DFT results

- six-coordinate site of α-AlF<sub>3</sub>(01-12), reaction Al(CH3)* + F* + CH4(g) → Al(CH3)2* + HF(g) at a top Al atom (originally bonded to 6 F), 1.92 nm² cell: ωB97M-V//r2SCAN+rVV10 (remark: not checked against measurements) ΔE<sub>rxn</sub> for the ligand-uptake step 3.10 eV
- beta-ZrF<sub>4</sub> (100), reaction Zr(OH)3* + F* + H2O(g) → Zr(OH)4* + HF(g) at a top Zr atom (originally bonded to 6 F), 1.54 nm² cell: r2SCAN+rVV10 (remark: not checked against measurements) ΔE<sub>rxn</sub> for the ligand-uptake step 0.48 eV
- clean CoO(100) surface, reaction CoCl2(CO)* + CO(g) → CoCl2(CO)2* at a top Co atom (originally bonded to 5 O), 1.42 nm² cell: HSE06-D3(BJ)//r2SCAN+rVV10 (remark: not checked against measurements; a state is an ion pair, not a neutral adsorbed molecule; a state may be metastable; another spin state is close in energy; its electronic state is in doubt) ΔE<sub>rxn</sub> for the ligand-uptake step -0.31 eV
- MgCl<sub>2</sub>(10-14) facet, reaction Mg* + Cl* + CH3COOH(g) → Mg(CH3COO)* + HCl(g) at a top Mg atom (originally bonded to 5 Cl), 1.56 nm² cell: ωB97M-V//r2SCAN+rVV10 (remark: not checked against measurements) ΔE<sub>rxn</sub> for the ligand-uptake step -0.27 eV